Crystal & Case & Theory & Remark & Initial-state energy relative to the isolated neutral passivated site and gas-phase HCl [eV] & Transition-state energy E$_{TS}$ referenced to the isolated neutral passivated dangling bond and HCl(g) [eV] & Reaction energy at infinite separation of reactants and products [eV] \\
\hline
Si DB with Si_2O backbonding near the HfSiO$_{4}$/Si(001) interface & 0.7 Å into the Si from interface 1, the upper (001) face of Si against HfSiO4, total charge 0, reaction: Si-H + HCl → Si-Cl + H2 & DFT (r2SCAN) & one path at one site in one model; not checked against measurements & 0.99 & 1.68 & -0.51 \\